Simulation summary

monoclinic ZnGaInO4 (P2/m), Si–vacancy defect pair (Si_Ga–V_Ga), an ordered alloy
functional: PBE0
remark: Si_Ga–v_Ga can rearrange into a lower defect; v_Ga can rearrange into a lower defect
binding energy (positive if they attract) (Si_Ga(+1) + v_Ga(-3) → Si_Ga–v_Ga(-2)): 1.44 eV

tetragonal Fe3S (I-4), (101) facet, outermost layer Fe, subsurface Fe, Fe and S
functional: r²SCAN
mean surface energy: 0.59 J/m²
mean tensile surface stress averaged over directions: 1.3 N/m

Rb2ZnH4 (Pnma), H vacancy, site 4c at 0.46 0.25 0.59, in equilibrium with the phases into which the crystal would decompose
functional: r2SCAN with HSE06 band edges
formation energy with Fermi level at valence band top (charge +1): -2.19 eV
formation energy with Fermi level at valence band top (charge 0): 0.76 eV
formation energy with Fermi level at valence band top (charge -1): 4.92 eV

tetragonal Ru2K4OCl10 (I4/mmm), (103) facet, outermost layer a half-occupied layer of KO, subsurface 2 Cl, from the bulk band edges
functional: r2SCAN+rVV10
ionization energy: 5.79 eV

orthorhombic CaBaO2 (Pnma), (001) facet, outermost layer O, subsurface Ca, from the bulk band edges
functional: r²SCAN
ionization energy: 5.17 eV

orthorhombic DyAsTe (Pnma), (102) facet, outermost layer As, subsurface Te, from the bulk band edges
functional: HSE
remark: 4f levels left out
electron affinity: 4.65 eV

rhombohedral B13C2 (R-3m), dilute C-site O
functional: r²SCAN
remark: with a chemical potential of -0.69 eV for the replaced atom
heat of solution from its element: -3.78 eV

CaV0.5Fe0.5O3 (Pnma), substitutionally disordered alloy
functional: r2SCAN+U
volume: 11.2 Å³ per atom